DFT results

At the HSE06 on r2SCAN geometries level, an In atom (bonded to 6 O; 3.15 Å from the defect) at interstitial H (charge +1; as a hydroxyl; nearest metals In at 2.5 Å, In at 2.6 Å, In at 2.8 Å, Ga at 3.1 Å and In at 3.1 Å) in a-InGaZnO (In:Ga:Zn = 4:1:1) (remark: such values missed their lab check, which had only other elements; a learned potential made the glass) shows a quadrupole coupling C_Q of ¹¹⁵In of -269 MHz.

At the r²SCAN level, an In atom (bonded to 6 O; 3.89 Å from the defect) at interstitial H (charge +1; as a hydroxyl; nearest metals Zn at 2.5 Å, Zn at 2.5 Å, In at 2.8 Å, In at 2.8 Å and Ga at 2.9 Å) in low-density amorphous InGaZnO$_4$ (5.24 g/cm³) (remark: such values missed their lab check, which had only other elements; a learned potential made the glass; includes a lasting rearrangement of the glass) shows a quadrupole coupling C_Q of ¹¹⁵In of -218 MHz and a field-gradient asymmetry η of 0.53.

At the HSE06 on r2SCAN geometries level, an In atom (bonded to 5 O; 2.07 Å from the defect) at an O vacancy (charge +2; the missing O was bonded to 4 In; nearest metals In at 2.1 Å, In at 2.3 Å, In at 2.6 Å, In at 2.7 Å and Zn at 3.0 Å) in amorphous ternary oxide containing indium and zinc in a mole ratio of 1 to 1 (remark: such values missed their lab check, which had only other elements; a learned potential made the glass; includes a lasting rearrangement of the glass) shows a quadrupole coupling C_Q of ¹¹⁵In of -320 MHz.

At the r2SCAN with semicore states level, an In atom (bonded to 6 O at 2.07 to 2.52 Å) in a-InGaZnO (In:Ga:Zn = 1:2:1) (no defects, quench #2) (remark: such values missed their lab check, which had only other elements; a learned potential made the glass) shows a quadrupole coupling C_Q of ¹¹⁵In of -237 MHz.

At the HSE06 on r2SCAN geometries level, an In atom (bonded to 6 O; 3.57 Å from the defect) at interstitial H (charge -1; as H on metal; nearest metals Zn at 1.6 Å, In at 2.0 Å, In at 3.3 Å, Ga at 3.4 Å and In at 3.6 Å) in a-InGaZnO (In:Ga:Zn = 2:2:1) (remark: such values missed their lab check, which had only other elements; a learned potential made the glass; usually not the lowest form at this charge; includes a lasting rearrangement of the glass) shows a quadrupole coupling C_Q of ¹¹⁵In of 165 MHz.

According to LAK on r2SCAN geometries, an In atom (bonded to 4 O; to 5 O without the defect; 2.52 Å from the defect) at an O vacancy (charge +2; the missing O was bonded to 4 In; nearest metals In at 2.4 Å, In at 2.5 Å, In at 2.6 Å, In at 3.1 Å and In at 3.2 Å) in amorphous ternary oxide containing indium and gallium in a mole ratio of 3 to 1 (remark: such values missed their lab check, which had only other elements; a learned potential made the glass; includes a lasting rearrangement of the glass) has a quadrupole coupling C_Q of ¹¹⁵In of -177 MHz.

At the r²SCAN level, an In atom (bonded to 5 O; 2.69 Å from the defect) at interstitial H (charge -1; as a hydroxyl; nearest metals Zn at 2.3 Å, Zn at 2.3 Å, Zn at 2.5 Å, In at 2.7 Å and In at 3.1 Å) in a-InGaZnO (In:Ga:Zn = 4:2:3) (remark: such values missed their lab check, which had only other elements; a learned potential made the glass; it may ionize in a larger cell; metals trap two of the electrons, and in HSE06 such forms are almost never as stable as charge +1) shows a quadrupole coupling C_Q of ¹¹⁵In of 200 MHz and a field-gradient asymmetry η of 0.59.

At the HSE06 on r2SCAN geometries level, an In atom (bonded to 5 O at 2.05 to 2.18 Å) in amorphous In-Ga-Zn oxide (In:Ga:Zn = 1:1:2) (defect-free, quenched sample 2) (remark: such values missed their lab check, which had only other elements; a learned potential made the glass) shows a quadrupole coupling C_Q of ¹¹⁵In of 347 MHz.

According to r²SCAN, an In atom (neighbours O at 2.04, 2.15, 2.16, 2.23 and 2.38 Å; nearest metal Zn at 3.08 Å; 2.85 Å from the defect) at interstitial H (charge +1; as a hydroxyl; nearest metals In at 2.5 Å, Zn at 2.5 Å, Zn at 2.5 Å, Zn at 2.7 Å and In at 2.8 Å) in a-InGaZnO (In:Ga:Zn = 1:1:4) (remark: such values missed their lab check, which had only other elements; a learned potential made the glass; includes a lasting rearrangement of the glass) has a quadrupole coupling C_Q of ¹¹⁵In of 361 MHz and a field-gradient asymmetry η of 0.47.

According to HSE06 on r2SCAN geometries, an In atom (bonded to 6 O; 2.60 Å from the defect) at interstitial H (charge +1; as a hydroxyl; nearest metals In at 2.6 Å, In at 2.6 Å, In at 2.7 Å, Ga at 2.8 Å and Ga at 2.9 Å) in a-InGaZnO (In:Ga:Zn = 3:1:2) (remark: such values missed their lab check, which had only other elements; a learned potential made the glass) has a quadrupole coupling C_Q of ¹¹⁵In of 224 MHz.

At the r²SCAN level, an In atom (bonded to 6 O; to 5 O without the defect; 2.84 Å from the defect) at interstitial H (charge -1; as a hydroxyl; nearest metals In at 2.5 Å, In at 2.8 Å, In at 2.8 Å, Ga at 2.8 Å and Zn at 2.9 Å) in a-InGaZnO (In:Ga:Zn = 10:1:1) (remark: such values missed their lab check, which had only other elements; a learned potential made the glass; it may ionize in a larger cell; metals trap two of the electrons, and in HSE06 such forms are almost never as stable as charge +1; includes a lasting rearrangement of the glass) shows a quadrupole coupling C_Q of ¹¹⁵In of -98 MHz and a field-gradient asymmetry η of 0.82.

At the HSE06 on r2SCAN geometries level, an In atom (bonded to 5 O; to 6 O without the defect; 2.62 Å from the defect) at an O vacancy (charge +2; the missing O was bonded to 2 In and 2 Zn; nearest metals Zn at 2.3 Å, In at 2.6 Å, Zn at 2.8 Å, In at 2.8 Å and Ga at 3.1 Å) in a-InGaZnO (In:Ga:Zn = 5:1:3) (remark: such values missed their lab check, which had only other elements; a learned potential made the glass; includes a lasting rearrangement of the glass) shows a quadrupole coupling C_Q of ¹¹⁵In of 217 MHz.

According to HSE06 on r2SCAN geometries, an In atom (bonded to 6 O; 2.81 Å from the defect) at interstitial H (charge +1; as a hydroxyl; nearest metals Ga at 2.6 Å, In at 2.6 Å, Ga at 2.7 Å, In at 2.8 Å and In at 3.0 Å) in a-InGaZnO (In:Ga:Zn = 2:3:1) (remark: such values missed their lab check, which had only other elements; a learned potential made the glass) has a quadrupole coupling C_Q of ¹¹⁵In of 360 MHz.

According to r²SCAN, an In atom (bonded to 5 O at 2.05 to 2.23 Å) in amorphous-phase In$_2$O$_3$ (no defects, quench #2) (remark: such values missed their lab check, which had only other elements; a learned potential made the glass) has a quadrupole coupling C_Q of ¹¹⁵In of -140 MHz and a field-gradient asymmetry η of 0.37.

At the LAK on r2SCAN geometries level, an In atom (bonded to 5 O; 2.68 Å from the defect) at interstitial H (charge -1; as a hydroxyl; nearest metals In at 2.7 Å, In at 2.8 Å, In at 2.8 Å, In at 2.8 Å and In at 2.9 Å) in amorphous ternary oxide containing indium and zinc in a mole ratio of 5 to 1 (remark: such values missed their lab check, which had only other elements; a learned potential made the glass; metals trap two of the electrons, and in HSE06 such forms are almost never as stable as charge +1; includes a lasting rearrangement of the glass) shows a quadrupole coupling C_Q of ¹¹⁵In of 158 MHz.

According to LAK on r2SCAN geometries, an In atom (bonded to 6 O; 3.99 Å from the defect) at interstitial H (charge -1; as H on metal; nearest metals In at 1.9 Å, In at 1.9 Å, In at 3.1 Å, Zn at 3.1 Å and Zn at 3.2 Å) in amorphous ternary oxide containing indium and zinc in a mole ratio of 1 to 2 (remark: such values missed their lab check, which had only other elements; a learned potential made the glass; usually not the lowest form at this charge) has a quadrupole coupling C_Q of ¹¹⁵In of 324 MHz.